DFT results

With GGA-PBEsol, we obtain for CdHgZn2S4 in Cm (-1% biaxial strain in the (100) plane) a first-shell Hg bond distance (max.) of 2.514 Å and a strain perpendicular to the (100) plane of 0.779 %.
With GGA-PBE, we obtain for Ba2Pd7Hg3O14 in C2/m (-1.2% uniaxial strain along [001]) a first-shell Hg bond distance (max.) of 2.424 Å and a strain averaged over the two transverse directions of 0.646 %.
Calculations on ZnHg2PbTe4 in Pmm2, #25 ((001) plane strained biaxially by +0.5%) with GGA-PBEsol yield a first-shell Hg bond distance (max.) of 2.941 Å and a strain perpendicular to the (001) plane of -0.802 %.
Calculations on NiAg2Hg in C2/m (-0.8% biaxial strain in the (100) plane) with GGA-PBE yield a first-shell Hg bond distance (max.) of 3.043 Å and a strain perpendicular to the (100) plane of 1.117 %.
With r²SCAN, we obtain for HgZnS2 in Cm (-0.8% biaxial strain in the (001) plane) a first-shell Hg bond distance (max.) of 2.572 Å and a strain perpendicular to the (001) plane of 0.919 %.
With DFT-LDA, we obtain for Cd3Hg2S2Te3 in Cm (-1.5% biaxial strain in the (001) plane) a first-shell Hg bond distance (max.) of 2.777 Å and a strain perpendicular to the (001) plane of 2.073 %.
Calculations on Zn5HgS4Se2 in Cm, #8 ((001) plane strained biaxially by +1%) with r²SCAN yield a first-shell Hg bond distance (max.) of 2.634 Å and a strain perpendicular to the (001) plane of -0.638 %.
Calculations on HgLi4GeO4 in C2/m, #12 (12 GPa) with GGA-PBEsol yield a first-shell Hg bond distance (max.) of 1.983 Å and a relative change in volume ΔV/V0 of -11.87 %.
Calculations on MgCd2HgTe4 in Pm (-0.75% uniaxial strain along [010]) with GGA-PBEsol yield a first-shell Hg bond distance (max.) of 2.826 Å and a strain averaged over the two transverse directions of 0.260 %.
With GGA-PBEsol, we obtain for ZnHg2Pd in Pmm2, #25 a first-shell Hg bond distance (max.) of 3.094 Å.
With r²SCAN, we obtain for HgZnMgTe3 in Imm2, #44 ((001) plane strained biaxially by -1%) a first-shell Hg bond distance (max.) of 2.832 Å and a strain perpendicular to the (001) plane of 1.253 %.
Calculations on Hg2P3Cl in C2/c (+0.8% uniaxial strain along [100]) with GGA-PBEsol yield a first-shell Hg bond distance (max.) of 2.469 Å and a strain averaged over the two transverse directions of -0.314 %.